| Crystal | Symmetry | Theory | Result |
|---|---|---|---|
| CoCu8 | I4/mmm | OFR2 | D(E) averaged from about 0.2 eV below to about 0.2 eV above EF 0.403 states/eV per atom; spin polarisation near the Fermi level -24.21 %; largest single-site spin moment (m_max) 1.559 Bohr magnetons |
| TiNiGe | P4/nmm | RPA@r2SCAN | formation energy per atom -0.63 eV atom⁻¹ |